Computed values

We ran DFT-PBE on Mg2ZnO3 [P-3m1] (+1.6% uniaxial strain along [1-100]) and found that its hole mass (harmonic mean over directions) is 1.126 m_e, its energy relative to the unstrained cell is 1.744 meV/atom and its uniaxial stress, positive in tension is 3.706 GPa.